DFT results

| compound | space group | system | theory | density of states within about 0.2 eV of the Fermi level [states/eV per atom] |
|---|---|---|---|---|
| LaYGa2Al2 | P-3m1 | (11-20) surface, 4.3 Å film | DFT (PBEsol) | 0.485 |